Computed values

| compound | space group | method | bulk modulus [GPa] |
|---|---|---|---|
| MgZrPd2Al2 | P-3m1 | r2SCAN | 119 |
| ScMgSn2 | P4/mmm | r2SCAN | 64 |